oxygen vacancy near the a-HfO2/a-In3GaZn2O8 interface (interface 2, depth 2.1 Å into a-HfO2, 4 hafnium neighbors) was studied in HSE06 (remark: one site in one model; shallow levels aren't counted; a lower structure may be missing), where its stable charge across the gap of amorphous In3GaZn2O8 equals 2 e.